formula; case; method; work function [eV]
intermetallic Ti2Pd; (101) surface slab, about 12 Å thick, with Mg for the outermost Ti; WC; 2.9